Simulation summary

Calculations on a slab model of the (001) surface of SrCa₄Au₂ intermetallic (ca. 8 Å thick, in the ordered crystal's own setting, outermost Ca sites occupied by Y) with HSE (remark: doubtful: this k-mesh is coarse for a metal) yield a work function of 2.6 eV.
Calculations on the P_Te defect (6-fold site) in a sheet of vanadium telluride (VTe₅) (substitution level 1/30) with GGA-PBEsol yield a work function of 4.4 eV.